Computed values

## BaCu₂O₂ (I4₁/amd)
r2SCAN results
hole mass in the heaviest direction: 4.26 mₑ
holes' distance to the next band at their edge: 0.15 eV
mean mass of the heavier carrier: 1.62 mₑ

## InTe (P63/mmc)
r2SCAN results
hole mass in the heaviest direction: 1.07 mₑ
holes' distance to the next band at their edge: 1.00 eV
electrons' least distance to the next band, among the states near their edge: 0.58 eV
holes' least distance to the next band, among the states near their edge: 0.87 eV
mean electron mass within the layers in r2SCAN: 0.31 mₑ
expt.: InTe (tetragonal, I4/mcm): hole mass 0.26 m_e

## cesium hexachloroantimonate(V) (R3̄)
r²SCAN+rVV10 results
hole mass in the heaviest direction: 8.69 mₑ
holes' distance to the next band at their edge: 0.13 eV
electrons' least distance to the next band, among the states near their edge: 3.78 eV
holes' least distance to the next band, among the states near their edge: 0.00 eV
greatest mass of either carrier in any direction: 8.69 mₑ
greater of the two carriers' density-of-states masses: 15.13 mₑ

## MgZrNi₂Bi₂ (I4̄2d)
r²SCAN+rVV10 results
hole mass in the heaviest direction: 0.45 mₑ
holes' distance to the next band at their edge: 0.22 eV
electrons' least distance to the next band, among the states near their edge: 0.00 eV
holes' least distance to the next band, among the states near their edge: 0.15 eV
mean mass of the heavier carrier: 0.75 mₑ
contrast between the electrons' and the holes' directions: 12.7

## cesium silver antimony iodide (R3̄)
r²SCAN+rVV10 results
hole mass in the heaviest direction: 0.34 mₑ
holes' distance to the next band at their edge: 0.87 eV
electrons' least distance to the next band, among the states near their edge: 2.14 eV
holes' least distance to the next band, among the states near their edge: 0.78 eV
greatest mass of either carrier in any direction: 0.34 mₑ
greater of the two carriers' density-of-states masses: 0.97 mₑ

## YBiO₂Br₂ (Pmma)
r²SCAN+rVV10 results
hole mass in the heaviest direction: 4.23 mₑ
holes' distance to the next band at their edge: 0.14 eV
electrons' least distance to the next band, among the states near their edge: 0.08 eV
holes' least distance to the next band, among the states near their edge: 0.00 eV
mean mass of the heavier carrier: 1.08 mₑ
ratio of the heavier carrier's mean mass to the lighter one's: 1.74

## Th2WTeO10 (P-1)
r2SCAN results
hole mass in the heaviest direction: 5.85 mₑ
holes' distance to the next band at their edge: 0.10 eV
electrons' least distance to the next band, among the states near their edge: 0.37 eV
holes' least distance to the next band, among the states near their edge: 0.04 eV
distance from the electrons' edge to the other spin's: 0.00 eV
distance from the holes' edge to the other spin's: 0.00 eV

## defect chalcopyrite CdGa2Te4 (I-4)
r²SCAN+rVV10 results
hole mass in the heaviest direction: 0.60 mₑ
holes' distance to the next band at their edge: 0.00 eV
electrons' least distance to the next band, among the states near their edge: 0.08 eV
holes' least distance to the next band, among the states near their edge: 0.00 eV
distance from the electrons' edge to the other spin's: 0.00 eV
distance from the holes' edge to the other spin's: 0.00 eV

## Na2PtO2 (Immm)
r2SCAN results
hole mass in the heaviest direction: 10.51 mₑ
density-of-states mass of the holes: 6.80 mₑ
holes' distance to the next band at their edge: 1.82 eV
holes' least distance to the next band, among the states near their edge: 1.03 eV

## Sn₂GeS₄ (Cc)
r2SCAN results
hole mass in the heaviest direction: 34.63 mₑ
density-of-states mass of the holes: 2.09 mₑ
holes' distance to the next band at their edge: 1.22 eV
holes' least distance to the next band, among the states near their edge: 0.58 eV
mean hole mass within the layers: 0.81 mₑ

## Cd₂ZnTeO₆ (R3)
r2SCAN results
hole mass in the heaviest direction: 8.57 mₑ
holes' distance to the next band at their edge: 0.10 eV
electrons' least distance to the next band, among the states near their edge: 4.14 eV
holes' least distance to the next band, among the states near their edge: 0.00 eV
distance from the electrons' edge to the other spin's: 0.00 eV
distance from the holes' edge to the other spin's: 0.00 eV

## AgHg₂SbBr₂ (I4̄2d)
r2SCAN results
hole mass in the heaviest direction: 1.49 mₑ
holes' distance to the next band at their edge: 0.35 eV
electrons' least distance to the next band, among the states near their edge: 2.10 eV
holes' least distance to the next band, among the states near their edge: 0.27 eV
distance from the electrons' edge to the other spin's: 0.00 eV
distance from the holes' edge to the other spin's: 0.00 eV

## Mg₂PI (R3̄m)
r²SCAN+rVV10 results
hole mass in the heaviest direction: 3.08 mₑ
holes' distance to the next band at their edge: 0.12 eV
electrons' least distance to the next band, among the states near their edge: 0.04 eV
holes' least distance to the next band, among the states near their edge: 0.03 eV
limited density-of-states mass of the electrons: 1.80 mₑ

## aluminium sulfide (R3̄c)
r²SCAN+rVV10 results
hole mass in the heaviest direction: 1.15 mₑ
holes' distance to the next band at their edge: 0.24 eV
electrons' least distance to the next band, among the states near their edge: 0.52 eV
holes' least distance to the next band, among the states near their edge: 0.00 eV

## kyawthuite (BiSbO4) (C2/c)
r2SCAN results
hole mass in the heaviest direction: 9.98 mₑ
holes' distance to the next band at their edge: 0.26 eV
electrons' least distance to the next band, among the states near their edge: 0.74 eV
holes' least distance to the next band, among the states near their edge: 0.10 eV

## ZnAu₂SiSe₄ (I4̄)
r²SCAN+rVV10 results
hole mass in the heaviest direction: 0.77 mₑ
holes' distance to the next band at their edge: 0.22 eV
electrons' least distance to the next band, among the states near their edge: 1.92 eV
holes' least distance to the next band, among the states near their edge: 0.14 eV
mean mass of the heavier carrier: 0.67 mₑ

## C₂H (R3̄m)
a calculation of effective masses (r²SCAN on HSE06+D3's structure, without spin-orbit coupling) results
remark: or more
hole mass in the heaviest direction: 50 mₑ

## TlFeSe₂ (C2/m)
r2SCAN results
hole mass in the heaviest direction: 3.96 mₑ
holes' distance to the next band at their edge: 0.33 eV
electrons' least distance to the next band, among the states near their edge: 0.00 eV
holes' least distance to the next band, among the states near their edge: 0.12 eV

## NaHf₂N₃ (I4/mmm)
r2SCAN results
hole mass in the heaviest direction: 1.132 mₑ
holes' distance to the next band at their edge: 0.00 eV

## sodium tantalum oxide (Imma)
r²SCAN+rVV10 results
hole mass in the heaviest direction: 21.375 mₑ
holes' distance to the next band at their edge: 0.75 eV
complexity factor of the electrons: 5.7

## emplectite (BiCuS₂)
r²SCAN+D4 results
hole mass in the heaviest direction: 3.94 mₑ
holes' distance to the next band at their edge: 0.05 eV
complexity factor of the holes: 1.8

## YHfTaO6 (C2/c)
a calculation of effective masses (r²SCAN on HSE06's structure, without spin-orbit coupling) results
remark: or more
hole mass in the heaviest direction: 50 mₑ

## KMn₂AuAs₂ (I4mm)
r²SCAN+rVV10 results
hole mass in the heaviest direction: 1.13 mₑ
holes' distance to the next band at their edge: 0.09 eV
electrons' least distance to the next band, among the states near their edge: 0.42 eV
holes' least distance to the next band, among the states near their edge: 0.01 eV

## KAgO (Cmme)
r2SCAN results
hole mass in the heaviest direction: 6.026 mₑ
least vertical distance from the holes' band to the next, near its edge: 0.39 eV